Calculated properties

Compound & Symmetry & Case & Functional & Remark & Electron effective mass [m₀] & experimental value \\
\hline
monoclinic dibarium silicate & P2$_{1}$/m, #11 & - & LAK & - & 0.48 & - \\
orthorhombic nickel(II) selenite & Pnma, #62 & -3% biaxial strain in the (001) plane & r2SCAN+rVV10 & not the ground state; doubtful & 2.33 & - \\
wurtzite zinc(II) selenide & P6$_{3}$mc, #186 & -0.75% uniaxial strain along [1-100] & GLLB-SC & - & 0.12 & unstrained ZnSe (cubic, F-43m): electron mass 0.17 m_e \\
monoclinic C$_{8}$H$_{8}$Br$_{4}$ & P2$_{1}$/c, #14 & - & r2SCAN+D3(BJ) & doubtful & 2.38 & - \\
monoclinic CdCs$_{2}$SbH & P2$_{1}$/m, #11 & on the lattice of Cs2CdAsH & hybrid DFT (HSE06) & - & 0.52 & - \\
CsAlS2 & C2/c & -0.75% uniaxial strain along [010] & DFT (PBEsol) & - & 0.32 & - \\
C2N2Te3 & Pnma & - & rVV10 & - & 0.64 & - \\
Cd3MgS2Te2 & Pmm2 & +0.8% biaxial strain in the (100) plane & DFT (PBEsol) & - & 0.10 & - \\
chalcopyrite ZnSiAs2 & I-42d & - & DFT (r2SCAN) & doubtful & 0.35 & - \\
orthorhombic fluorotribromomethane & Pnma, #62 & - & DFT-LDA & - & 2.27 & - \\
tetragonal WTiRb$_{2}$N$_{4}$ & I$\bar{4}$, #82 & - & HISS+SOC & - & 0.58 & - \\
Bi2Si3O9 & P63/m & -0.75% biaxial strain in the (10-10) plane & DFT (r2SCAN) & - & 0.88 & - \\
tetragonal SnAg$_{2}$CaSe$_{4}$ & I$\bar{4}$2m, #121 & on the lattice of CaAg2SnS4 & hybrid DFT (HSE06) & - & 0.21 & - \\
trigonal Ga$_{3}$Ca$_{3}$Si$_{2}$SbO$_{14}$ & P321, #150 & +3% biaxial strain in the (0001) plane, other dimensions held & hybrid DFT (HSE06) & - & 0.43 & - \\
monoclinic ordered NaPt$_{2}$Se$_{0.5}$S$_{2.5}$ & Cm, #8 & - & hybrid DFT (HSE06) & - & 0.41 & - \\
cubic Hf3N4 & I-43d & +2.4% uniaxial strain along [111] & hybrid DFT (HSE06) & - & 0.39 & - \\